First-principles data

Formula & Symmetry & Method & avg. distance from Hf to its 14 NNs [Å] \\
\hline
HfIr4Ti3 & Imm2 & r2SCAN & 2.920 \\